{"formula": "CrAl3Mg2S8", "sg": "R-3m, No. 166", "case": "temperature: 300", "xc": "Boltzmann equation in PET-OMat, on a structure that the potential relaxed and DFT didn't", "remark": "without scattering by spins", "MLIP-BTE ⟨κ_lat⟩ at 300 K [W/mK]": 10.32, "κL along the highest-κL direction (BTE, MLIP, 300 K) [W/mK]": 12.44, "smallest principal value of the MLIP-based BTE lattice thermal conductivity tensor at 300 K [W/mK]": 9.26, "MLIP-based Boltzmann-transport lattice thermal conductivity anisotropy (highest/lowest direction) at 300 K": 1.34, "average isotopically pure lattice thermal conductivity at 300 K (BTE, machine-learning potential) [W/mK]": 10.42, "BTE-calculated a-axis lattice thermal conductivity κL at T = 300 K using a machine learning potential (MLP) [W/mK]": 9.26}
{"formula": "scheelite WCaO4", "case": "temperature: 300", "expt.": "thermal conductivity 4.6 W/(m K) (single crystal)", "xc": "Boltzmann equation in PET-MAD, on a structure that the potential relaxed and DFT didn't", "MLIP-BTE ⟨κ_lat⟩ at 300 K [W/mK]": 2.74, "κL along the highest-κL direction (BTE, MLIP, 300 K) [W/mK]": 2.88, "smallest principal value of the MLIP-based BTE lattice thermal conductivity tensor at 300 K [W/mK]": 2.46, "MLIP-based Boltzmann-transport lattice thermal conductivity anisotropy (highest/lowest direction) at 300 K": 1.17, "average isotopically pure lattice thermal conductivity at 300 K (BTE, machine-learning potential) [W/mK]": 2.75, "mode-averaged relative phonon linewidth ⟨Γ/ω⟩ (MLFF + BTE, 300 K) [%]": 2.89}
{"formula": "Mg2AlCr3S8", "sg": "R-3m", "case": "temperature: 300", "xc": "Boltzmann equation in PET-OMat, on a structure that the potential relaxed and DFT didn't", "remark": "without scattering by spins", "MLIP-BTE ⟨κ_lat⟩ at 300 K [W/mK]": 13.52, "κL along the highest-κL direction (BTE, MLIP, 300 K) [W/mK]": 13.56, "smallest principal value of the MLIP-based BTE lattice thermal conductivity tensor at 300 K [W/mK]": 13.50, "MLIP-based Boltzmann-transport lattice thermal conductivity anisotropy (highest/lowest direction) at 300 K": 1.00, "average isotopically pure lattice thermal conductivity at 300 K (BTE, machine-learning potential) [W/mK]": 13.69, "BTE-calculated a-axis lattice thermal conductivity κL at T = 300 K using a machine learning potential (MLP) [W/mK]": 13.50}
{"formula": "α-Cu3V2O8", "sg": "P-1", "case": "temperature: 300", "xc": "Boltzmann equation in PET-OMat, on a structure that the potential relaxed and DFT didn't", "remark": "without scattering by spins", "MLIP-BTE ⟨κ_lat⟩ at 300 K [W/mK]": 4.93, "average isotopically pure lattice thermal conductivity at 300 K (BTE, machine-learning potential) [W/mK]": 4.95}
{"formula": "CaCO3", "sg": "R-3c, No. 167", "case": "temperature: 300", "expt.": "thermal conductivity 3.4 W/(m K) (calcite)", "xc": "Boltzmann equation in PET-MAD, on a structure that the potential relaxed and DFT didn't", "MLIP-BTE ⟨κ_lat⟩ at 300 K [W/mK]": 3.55, "κL along the highest-κL direction (BTE, MLIP, 300 K) [W/mK]": 3.74, "smallest principal value of the MLIP-based BTE lattice thermal conductivity tensor at 300 K [W/mK]": 3.46, "MLIP-based Boltzmann-transport lattice thermal conductivity anisotropy (highest/lowest direction) at 300 K": 1.08, "average isotopically pure lattice thermal conductivity at 300 K (BTE, machine-learning potential) [W/mK]": 3.57, "mode-averaged relative phonon linewidth ⟨Γ/ω⟩ (MLFF + BTE, 300 K) [%]": 4.01}
{"formula": "CuGd2RbS4", "sg": "Cmcm, No. 63", "case": "temperature: 300", "xc": "Boltzmann equation in PET-OMat, on a structure that the potential relaxed and DFT didn't", "remark": "without scattering by spins", "MLIP-BTE ⟨κ_lat⟩ at 300 K [W/mK]": 2.49, "κL along the highest-κL direction (BTE, MLIP, 300 K) [W/mK]": 3.58, "smallest principal value of the MLIP-based BTE lattice thermal conductivity tensor at 300 K [W/mK]": 1.94, "MLIP-based Boltzmann-transport lattice thermal conductivity anisotropy (highest/lowest direction) at 300 K": 1.84, "average isotopically pure lattice thermal conductivity at 300 K (BTE, machine-learning potential) [W/mK]": 2.52, "BTE-calculated a-axis lattice thermal conductivity κL at T = 300 K using a machine learning potential (MLP) [W/mK]": 3.58}
{"formula": "MoVFeMgO8", "sg": "P2/m, No. 10", "case": "temperature: 300, grain: 50", "xc": "Boltzmann equation in PET-OMat, on a structure that the potential relaxed and DFT didn't", "MLIP-BTE ⟨κ_lat⟩ at 300 K [W/mK]": 5.57, "κL along the highest-κL direction (BTE, MLIP, 300 K) [W/mK]": 6.76, "smallest principal value of the MLIP-based BTE lattice thermal conductivity tensor at 300 K [W/mK]": 4.39, "MLIP-based Boltzmann-transport lattice thermal conductivity anisotropy (highest/lowest direction) at 300 K": 1.54, "average isotopically pure lattice thermal conductivity at 300 K (BTE, machine-learning potential) [W/mK]": 5.63, "mode-averaged relative phonon linewidth ⟨Γ/ω⟩ (MLFF + BTE, 300 K) [%]": 1.87}
{"formula": "zinc-blende BeO", "case": "temperature: 300", "expt.": "BeO (P63mc): thermal conductivity 209 W/(m K) (311 K)", "xc": "Boltzmann equation in PET-MAD, on a structure that the potential relaxed and DFT didn't", "MLIP-BTE ⟨κ_lat⟩ at 300 K [W/mK]": 275.01, "κL along the highest-κL direction (BTE, MLIP, 300 K) [W/mK]": 275.01, "smallest principal value of the MLIP-based BTE lattice thermal conductivity tensor at 300 K [W/mK]": 275.01, "MLIP-based Boltzmann-transport lattice thermal conductivity anisotropy (highest/lowest direction) at 300 K": 1.00, "average isotopically pure lattice thermal conductivity at 300 K (BTE, machine-learning potential) [W/mK]": 278.91, "mode-averaged relative phonon linewidth ⟨Γ/ω⟩ (MLFF + BTE, 300 K) [%]": 0.20}
{"formula": "AlSiTe", "sg": "R-3m", "case": "temperature: 300", "xc": "Boltzmann equation in PET-OMAD, on a structure that the potential relaxed and DFT didn't", "MLIP-BTE ⟨κ_lat⟩ at 300 K [W/mK]": 19.30, "κL along the highest-κL direction (BTE, MLIP, 300 K) [W/mK]": 27.94, "smallest principal value of the MLIP-based BTE lattice thermal conductivity tensor at 300 K [W/mK]": 2.01, "MLIP-based Boltzmann-transport lattice thermal conductivity anisotropy (highest/lowest direction) at 300 K": 13.89, "average isotopically pure lattice thermal conductivity at 300 K (BTE, machine-learning potential) [W/mK]": 22.21, "mode-averaged relative phonon linewidth ⟨Γ/ω⟩ (MLFF + BTE, 300 K) [%]": 0.55}
{"formula": "Ga2Ge4O12", "sg": "P-1, No. 2", "case": "temperature: 300, grain: 20", "xc": "Boltzmann equation in PET-OMAD, on a structure that the potential relaxed and DFT didn't", "MLIP-BTE ⟨κ_lat⟩ at 300 K [W/mK]": 3.63, "κL along the highest-κL direction (BTE, MLIP, 300 K) [W/mK]": 6.24, "average isotopically pure lattice thermal conductivity at 300 K (BTE, machine-learning potential) [W/mK]": 3.65, "mode-averaged relative phonon linewidth ⟨Γ/ω⟩ (MLFF + BTE, 300 K) [%]": 4.66, "proportion of lattice thermal conductivity due to interband phonon tunnelling at 300 K (Boltzmann transport, machine-learned interatomic potential) [%]": 11.21, "fractional four-phonon scattering rate Γ4/Γ_tot of heat-carrying phonons at 300 K from the Boltzmann transport equation (BTE) using an ML interatomic potential [%]": 16.4}
{"formula": "Cu2HgSiSeS3", "sg": "Cm", "case": "temperature: 300", "xc": "Boltzmann equation in PET-MAD, on a structure that the potential relaxed and DFT didn't", "MLIP-BTE ⟨κ_lat⟩ at 300 K [W/mK]": 1.17, "κL along the highest-κL direction (BTE, MLIP, 300 K) [W/mK]": 1.33, "smallest principal value of the MLIP-based BTE lattice thermal conductivity tensor at 300 K [W/mK]": 0.85, "MLIP-based Boltzmann-transport lattice thermal conductivity anisotropy (highest/lowest direction) at 300 K": 1.56, "average isotopically pure lattice thermal conductivity at 300 K (BTE, machine-learning potential) [W/mK]": 1.18, "mode-averaged relative phonon linewidth ⟨Γ/ω⟩ (MLFF + BTE, 300 K) [%]": 4.42}
{"formula": "Cu3Mo2O10H2", "sg": "P-1, No. 2", "case": "temperature: 300", "xc": "Boltzmann equation in PET-OMat, on a structure that the potential relaxed and DFT didn't", "remark": "without scattering by spins", "MLIP-BTE ⟨κ_lat⟩ at 300 K [W/mK]": 1.47, "κL along the highest-κL direction (BTE, MLIP, 300 K) [W/mK]": 2.07, "smallest principal value of the MLIP-based BTE lattice thermal conductivity tensor at 300 K [W/mK]": 0.98, "MLIP-based Boltzmann-transport lattice thermal conductivity anisotropy (highest/lowest direction) at 300 K": 2.12, "average isotopically pure lattice thermal conductivity at 300 K (BTE, machine-learning potential) [W/mK]": 1.48, "BTE-calculated a-axis lattice thermal conductivity κL at T = 300 K using a machine learning potential (MLP) [W/mK]": 1.57}
{"formula": "Ca4Sb2Te", "sg": "I-42d, No. 122", "case": "temperature: 300", "xc": "Boltzmann equation in PET-MAD, on a structure that the potential relaxed and DFT didn't", "MLIP-BTE ⟨κ_lat⟩ at 300 K [W/mK]": 1.63, "κL along the highest-κL direction (BTE, MLIP, 300 K) [W/mK]": 1.78, "smallest principal value of the MLIP-based BTE lattice thermal conductivity tensor at 300 K [W/mK]": 1.56, "MLIP-based Boltzmann-transport lattice thermal conductivity anisotropy (highest/lowest direction) at 300 K": 1.14, "average isotopically pure lattice thermal conductivity at 300 K (BTE, machine-learning potential) [W/mK]": 1.64, "mode-averaged relative phonon linewidth ⟨Γ/ω⟩ (MLFF + BTE, 300 K) [%]": 2.14}
{"formula": "Mn3Cd2O8", "sg": "C2/m, No. 12", "case": "temperature: 300", "xc": "Boltzmann equation in PET-OMat, on a structure that the potential relaxed and DFT didn't", "remark": "without scattering by spins", "MLIP-BTE ⟨κ_lat⟩ at 300 K [W/mK]": 7.63, "κL along the highest-κL direction (BTE, MLIP, 300 K) [W/mK]": 9.30, "smallest principal value of the MLIP-based BTE lattice thermal conductivity tensor at 300 K [W/mK]": 5.27, "MLIP-based Boltzmann-transport lattice thermal conductivity anisotropy (highest/lowest direction) at 300 K": 1.76, "average isotopically pure lattice thermal conductivity at 300 K (BTE, machine-learning potential) [W/mK]": 7.71, "BTE-calculated a-axis lattice thermal conductivity κL at T = 300 K using a machine learning potential (MLP) [W/mK]": 5.93}
{"formula": "Ba2NdSbO6", "sg": "R-3", "case": "temperature: 300", "xc": "Boltzmann equation in PET-OMat, on a structure that the potential relaxed and DFT didn't", "MLIP-BTE ⟨κ_lat⟩ at 300 K [W/mK]": 1.56, "κL along the highest-κL direction (BTE, MLIP, 300 K) [W/mK]": 1.65, "smallest principal value of the MLIP-based BTE lattice thermal conductivity tensor at 300 K [W/mK]": 1.52, "MLIP-based Boltzmann-transport lattice thermal conductivity anisotropy (highest/lowest direction) at 300 K": 1.08, "average isotopically pure lattice thermal conductivity at 300 K (BTE, machine-learning potential) [W/mK]": 1.57, "mode-averaged relative phonon linewidth ⟨Γ/ω⟩ (MLFF + BTE, 300 K) [%]": 4.15}
{"formula": "ZnMgTeSe", "sg": "R3m, No. 160", "case": "temperature: 300", "xc": "Boltzmann equation in PET-MAD, on a structure that the potential relaxed and DFT didn't", "MLIP-BTE ⟨κ_lat⟩ at 300 K [W/mK]": 8.00, "κL along the highest-κL direction (BTE, MLIP, 300 K) [W/mK]": 8.12, "smallest principal value of the MLIP-based BTE lattice thermal conductivity tensor at 300 K [W/mK]": 7.94, "MLIP-based Boltzmann-transport lattice thermal conductivity anisotropy (highest/lowest direction) at 300 K": 1.02, "average isotopically pure lattice thermal conductivity at 300 K (BTE, machine-learning potential) [W/mK]": 8.40, "mode-averaged relative phonon linewidth ⟨Γ/ω⟩ (MLFF + BTE, 300 K) [%]": 1.28}